Calculated properties

ZrCuSiP (No. 129), DFT-r2SCAN optimised crystal structure; r2SCAN + spin-orbit coupling + Boltzmann transport with a constant mean free path (remark: not checked against measurements); transverse orbital magnetoresistance Δρ/ρ at Bλ = 100 T nm (averaged over three axes): 3.0 %; transverse orbital magnetoresistance Δρ/ρ at Bλ = 1000 T nm (averaged over three axes): 100 %; orbital contribution to the longitudinal magnetoresistance at Bλ = 100 T nm, averaged over x, y and z: 1.6 %; orbital contribution to the longitudinal magnetoresistance at Bλ = 1000 T nm, averaged over x, y and z: 53 %
non-crystalline InGaZnO4 formed by cooling at 3 kelvin per picosecond, Zn atom (bonded to 4 O; 2.75 Å from the defect) at interstitial H (charge +1; as a hydroxyl; nearest metals Ga at 2.5 Å, Zn at 2.7 Å, Zn at 2.7 Å, In at 2.8 Å and Zn at 2.8 Å); HSE06 on r2SCAN geometries (remark: such values missed their lab check; a learned potential made the glass); ⁶⁷Zn NQCC (C_Q): -19.4 MHz
Al solute at the bcc Mo Σ13 (510)[001] STGB, Mo-site substitution, solute areal density 3.95 nm⁻²; PBEsol + Landauer transport (remark: the same calculation in r2SCAN missed its lab check on pure metals' clean boundaries; the solute changed the boundary's structure; may not be converged); increase in resistance-area product over the clean boundary: 0.377 fΩ m²; area-normalized resistance: 0.936 fΩ m²; average probability of electron reflection: 54.3 %; G/A (Landauer): 0.5804 ×10¹⁵ S/m²
a-InZnO (In:Zn = 1:5), O atom (bonded to 4 Zn at 1.86 to 2.05 Å), pristine structure from quench run 2; LAK on r2SCAN geometries (remark: such values missed their lab check; a learned potential made the glass); C_Q(¹⁷O): -2.57 MHz